Simulation summary

crystal  symmetry  theory  remark  bulk modulus B [GPa]
TaScO$_{4}$  No. 14  PBEsol  -  208
Ti2VGeSi5  C2  PET-MAD-S 1.6 (machine-learned potential)  -  141
SiGe$_{3}$S$_{8}$  No. 121  MACE-MPA-0+D3(BJ) (machine-learned potential)  -  21
Al3PAs2  Imm2  PBEsol  -  77
W$_{2}$Ta$_{2}$O$_{11}$  No. 166  rVV10  -  55
Sn2PbGeSe2Te2  Pm  rVV10  -  26
Ni$_{2}$Mn  No. 227  PBEsol  not the ground state  179
Cs2KCl3  P-3m1  PBEsol  -  16
Ta2ZrAsP2  Amm2  PET-MAD-S 1.6 (machine-learned potential)  -  156
Bi4SSeTe4  Cm  SevenNet-0+D3(BJ) (machine-learned potential)  -  40
Ni$_{5}$Pd  No. 187  PBEsol  -  219
InLi$_{2}$RbBr$_{6}$  No. 148  PBEsol  -  13
ZrHf$_{2}$N$_{2}$  No. 166  PBEsol  -  215
Ga$_{2}$AlAg$_{3}$Se$_{6}$  No. 5  SevenNet-0 (machine-learned potential)  -  47
Pd$_{3}$Pt$_{3}$Ge$_{2}$Si  No. 174  PBEsol  -  201
AlZn$_{3}$Cd$_{2}$  No. 166  PBEsol  -  68
Mg$_{3}$Cd$_{4}$Se$_{2}$Te$_{5}$  No. 160  PET-MAD-S 1.6+D3(BJ) (machine-learned potential)  -  41
Y$_{2}$BaO$_{2}$  No. 139  PBEsol  -  35
WHfSi  No. 46  PET-OMat-S (machine-learned potential)  -  188
AlCo$_{2}$Pt  No. 119  MACE-MPA-0 (machine-learned potential)  -  198
GaPtYSc  No. 38  HSE06  -  86
MgPd2Ga  Fm-3m  PBEsol  -  140
Al$_{2}$CuAsSe$_{2}$  No. 119  PBEsol  -  73
RbZn2BO3Br2  R32  SevenNet-l3i5 (machine-learned potential)  -  27
CuNa$_{4}$KO$_{2}$Se  No. 123  PBEsol  -  35
SnCd$_{2}$O$_{4}$  No. 12  PBEsol  -  81
Cd$_{2}$Cu$_{2}$Ba$_{2}$S$_{5}$  No. 12  PBEsol  -  48
Zr$_{2}$CO  No. 166  HSE06  -  213
ZnCu$_{2}$Sr$_{2}$  No. 71  PBEsol  -  34
Ag$_{5}$Pt$_{2}$  No. 12  PET-OMat-S (machine-learned potential)  -  121
TiSnSe$_{2}$Te$_{2}$  No. 156  rVV10  -  32
Ga$_{2}$SSe$_{2}$  No. 9  PET-OMAD-S+D3(BJ) (machine-learned potential)  -  39